DFT results

When CdIn2Se4 [P-42m] (-3.6% uniaxial strain along [100]) is calculated with PBE0, the calculated smallest valence-to-conduction band gap at the same k-point is 2.465 eV. Measurements on unstrained CdIn2Se4 (α, P-42m) find a smallest direct gap of 1.65 eV (thermoreflectance).